First-principles data

formula  system  theory  remark  result
wz-AlN containing compensating V_cation (4.17% of cation sites) and V_N (4.17% of N sites)  stress-free Al46N46 supercell, coherent polarization reversal via the layered hexagonal structure  HSE06 on r2SCAN+rVV10 geometries  not checked against measurements  polarization switching barrier 142.3 meV per formula unit
Hf0.5Zr0.5O2:Fe (Pca2₁, 6.25% cation-site substitution, 1.56% of O sites vacant for charge balance)  cell relaxed to zero stress, single Hf15Zr15Fe2O63 SQS, all units switched together via the tetragonal structure  HSE06 on r2SCAN+rVV10 geometries  not checked against measurements; the tetragonal structure is distorted  polarization switching barrier 43.9 meV per formula unit
polar o-phase of ZrO2 (Pca2₁)  (111) orientation, 0% biaxial strain, uniform P reversal, +P → tetragonal → -P  HSE06 on r2SCAN+rVV10 geometries  not checked against measurements  polarization switching barrier 41.2 meV per formula unit
polar o-phase of HfO2 (Pca2₁)  film orientation (111), biaxial strain +1%, switching mode uniform, path with polar and spacer layers exchanged  DFT-LDA  not checked against measurements  polarization switching barrier 115.8 meV per formula unit; Ps = ΔP/2 along the c axis 54.6 μC/cm2
HfO2:Mg (Pca2₁, 3.12% cation-site substitution, 1.56% of O sites vacant for charge balance)  (111) film, 0% biaxial strain, Hf31MgO63 SQS cell, homogeneous polarization switching via Pbcm with O crossing the cation planes  DFT-LDA  not checked against measurements  polarization switching barrier 161.2 meV per formula unit; energy of the switched state referenced to the as-built state, dopants staying on the same sites -0.1 meV per formula unit; Ps = ΔP/2 along the c axis 66.3 μC/cm2
Mg-substituted wurtzite ZnO (16.7% cation-site substitution)  (0001) epitaxial film, -1% biaxial strain, alloy modeled by one Zn40Mg8O48 SQS, polarization reversal of 48 formula units along the lowest path found without constraints  r2SCAN meta-GGA  not checked against measurements  polarization switching barrier 61.7 meV per formula unit
Pca2_1 HfO2:(La,Sc) with 3.12% La and 3.12% Sc on the cation sublattice and 1.56% charge-compensating V_O on the O sublattice  cell relaxed to zero stress, single Hf30LaScO63 SQS, all units switched together via the tetragonal structure  r2SCAN+rVV10  not checked against measurements; the tetragonal structure is distorted  polarization switching barrier 67.5 meV per formula unit; energy of the switched state referenced to the as-built state, dopants staying on the same sites 28.6 meV per formula unit; Ps = ΔP/2 along the c axis 49.4 μC/cm2
polar o-HfO2 with 6.25% of the cations replaced by Ti  (001) film, -1% biaxial strain, Hf30Ti2O64 SQS cell, homogeneous polarization switching via Pbcm with O crossing the cation planes  DFT-LDA  not checked against measurements  polarization switching barrier 144.5 meV per formula unit; energy of the switched state referenced to the as-built state, dopants staying on the same sites 0.1 meV per formula unit; Ps = ΔP/2 along the c axis 67.0 μC/cm2